First-principles data

At the HSE06 on r²SCAN+rVV10 geometries level, F_O at the 180° (100) domain wall in tetragonal PbTiO<sub>3</sub> (pseudomorphic to SrTiO<sub>3</sub>, q = +1, defect coordinates (0.5, 0.5, 0) referred to the non-polar parent structure, defect coverage of one per 65 Å² of wall) (remark: not checked against measurements; uncorrected for its images' field, which can attract the wall) shows a binding energy to the wall (positive if they attract) of 0.180 eV and a size of its energy difference between the two domains of 0.001 eV.